PBEsol ΔSCF on r²SCAN+rVV10 geometries gives a Si atom (bonded to 3 H and N; one of 2 alike) of intact adsorbed trisilylamine on hydroxylated (001) surface of anatase TiO₂ with 4.7 terminal OH groups per nm² (adsorbate coverage of 0.78 per nm²) (remark: its lab check passed, but had no case like this; the real surface's full reconstruction is left out) a BE(Si 2p3/2) relative to E_vac of the surface prior to adsorption (single-line experimental calibration) of 106.34 eV.
r²SCAN ΔSCF on r²SCAN+rVV10 geometries predicts that a Si atom (in F2Si; bonded to 2 F, and to O and Si of the surface) of reacted SiF2 (turned into F2HOSi (with OH from the slab, on Si)) on Si(100)-(2×1) with every dimer capped by one OH and one H, the OH groups aligned on one side of the row (adsorbate coverage of 0.85 per nm²) (remark: its lab check passed, but had no case like this; the surface is metastable, as it has a lower form; other products may be lower) has a BE(Si 2p3/2) relative to E_vac of the surface prior to adsorption (single-line experimental calibration) of 106.76 eV, a Si 2p3/2 core-level shift with respect to the substrate line of 3.19 eV, an initial-state contribution to the Si 2p3/2 core-level shift relative to the substrate peak of 1.45 eV and a final-state contribution to the Si 2p3/2 core-level shift relative to the substrate peak of 1.74 eV.
r²SCAN ΔSCF on r²SCAN+rVV10 geometries predicts that a Si atom (in C5H13O2Si; bonded to 2 O and C, and to W of the surface) of reacted Si(nPr)(OMe)3 (split into C5H13O2Si (on W) and CH3O (on W)) on adsorbate-free W(110) (adsorbate coverage of 0.67 per nm²) (remark: its lab check passed, but had no case like this; other products may be lower) has a Si 2p3/2 binding energy (referenced to the Fermi level, calibrated to one measured line) of 100.81 eV.
RPBE ΔSCF on r²SCAN+rVV10 geometries predicts that a Si atom (bonded to 4 I, and to Si of the surface) of intact adsorbed SiI4 on bare CoSi2(111), ending in a Si-Co-Si trilayer (coverage 0.91 per nm²) (remark: its lab check passed, but had no case like this; at best metastable, as a reacted form is lower) has a Si 2p3/2 binding energy (referenced to the Fermi level, calibrated to one measured line) of 100.83 eV and a Si 2p3/2 core-level shift with respect to the substrate line of 1.33 eV.
HSE06 ΔSCF on r²SCAN+rVV10 geometries predicts that a Si atom (bonded to 2 H, and to O and Al of the surface) of intact adsorbed SiH2 on clean α-Al₂O₃(0001) (adsorbate coverage of 0.73 per nm²) (remark: its lab check passed, but had no case like this; at best metastable, as a reacted form is lower) has a BE(Si 2p3/2) relative to E_vac of the surface prior to adsorption (single-line experimental calibration) of 105.41 eV.
r²SCAN ΔSCF on r²SCAN+rVV10 geometries predicts that a surface Si atom (bonded to 3 N, and to Cl of the adsorbate; 0.4 Å above the adsorbate-free surface's top heavy atom; one of 2 alike) beside intact adsorbed HfCl4 on bare (10-10)-oriented β-Si₃N₄ surface (adsorbate coverage of 0.76 per nm²) (remark: its lab check passed, but had no case like this; partly dissociated, with a bond stretched by over 18%; at best metastable, as a reacted form is lower) has a BE(Si 2p3/2) relative to E_vac of the surface prior to adsorption (single-line experimental calibration) of 108.45 eV, a Si 2p3/2 core-level shift with respect to the substrate line of 1.06 eV, an initial-state contribution to the Si 2p3/2 core-level shift relative to the substrate peak of 1.07 eV and a final-state contribution to the Si 2p3/2 core-level shift relative to the substrate peak of -0.01 eV.
RPBE ΔSCF on r²SCAN+rVV10 geometries gives a Si atom (bonded to 2 H and 2 N, and to 2 Cu of the surface) of intact adsorbed SiH2(NHtBu)2 on adsorbate-free Cu(111) (adsorbate coverage of 0.67 per nm²) (remark: its lab check passed, but had no case like this) a Si 2p3/2 binding energy (referenced to the Fermi level, calibrated to one measured line) of 100.86 eV.
PBEsol ΔSCF on r²SCAN+rVV10 geometries gives a surface Si atom (bonded to Cl and 2 Ge, and to O of the adsorbate; 2.0 Å below the adsorbate-free surface's top heavy atom) beside reacted RuO4 (split into O2Ru (on Ge and Si), O (on Ge and Si) and O (on Si)) on Si₀.₅Ge₀.₅(100)(2×1) surface with one chlorine atom bonded to each end of every dimer (adsorbate coverage of 0.82 per nm²) (remark: its lab check passed, but had no case like this; one random arrangement of the alloy; other products may be lower) a BE(Si 2p3/2) relative to E_vac of the surface prior to adsorption (single-line experimental calibration) of 106.51 eV and a Si 2p3/2 core-level shift with respect to the substrate line of 1.15 eV.
PBEsol ΔSCF on r²SCAN+rVV10 geometries predicts that a Si atom (bonded to 2 H and 2 N) of intact adsorbed SiH2(NHtBu)2 on dried a-SiO₂ with strained, exposed Si atoms and 1.4 free OH groups per nm² (adsorbate coverage of 0.69 per nm²) (remark: its lab check passed, but had no case like this; one small patch, and a learned potential made the glass; the surface is metastable, as it has a lower form) has a BE(Si 2p3/2) relative to E_vac of the surface prior to adsorption (single-line experimental calibration) of 107.69 eV and a Si 2p3/2 core-level shift with respect to the substrate line of -0.88 eV.
HSE06 ΔSCF on r²SCAN+rVV10 geometries predicts that a Si atom (in Cl2HSi; bonded to H and 2 Cl, and to P of the surface) of reacted SiHCl3 (split into Cl2HSi (on P) and Cl (on In)) on clean InP(110) surface (adsorbate coverage of 0.68 per nm²) (remark: its lab check passed, but had no case like this; other products may be lower) has a BE(Si 2p3/2) relative to E_vac of the surface prior to adsorption (single-line experimental calibration) of 107.34 eV.
HSE06 ΔSCF on r²SCAN+rVV10 geometries predicts that a Si atom (bonded to 3 C and Cl) of intact adsorbed SiMe3Cl on (0001)-oriented AlN with three-quarters of a monolayer of fluorine atoms, referenced to the topmost aluminum layer (adsorbate coverage of 1.00 per nm²) (remark: its lab check passed, but had no case like this; the slab has an unscreened polarization field; the slab's own field lowers the top's lines by roughly 0.55 eV against the substrate's; at best metastable, as a reacted form is lower; a bond of the surface opens) has a BE(Si 2p3/2) relative to E_vac of the surface prior to adsorption (single-line experimental calibration) of 108.08 eV.
r²SCAN ΔSCF on r²SCAN+rVV10 geometries predicts that a Si atom (in Cl5Si2; bonded to 2 Cl and Si, and to O of the surface) of the adsorbed product of the step O-H* + Si2Cl6 → O-Si(SiCl3)Cl2* + HCl (SiCl3 = trichlorosilyl) on hydroxylated wurtzite ZnO(10-10) with 3.0 on-top OH, 3.0 μ-OH and 3.0 H₂O per square nanometre (adsorbate coverage of 0.75 per nm²) (remark: its lab check passed, but had no case like this; the product may have lower forms) has a BE(Si 2p3/2) relative to E_vac of the surface prior to adsorption (single-line experimental calibration) of 107.03 eV.